DFT results

1. thallium-doped SnO with a dopant concentration of 10^18.21 cm⁻³, grown at 550 °C and anion share 1: VASP (PBEsol) log₁₀(p/cm⁻³) 19.35, log10 of the compensating charge concentration in cm⁻³ 12.49, log10 of the solubility limit in cm⁻³ 19.73, supersaturation (μ − μ_sat) -0.323 eV